- InAgCl4 in C2/m, #12, two-dimensional crystal, 2 layers thick: revTPSS conduction band minimum below the vacuum level 4.5 eV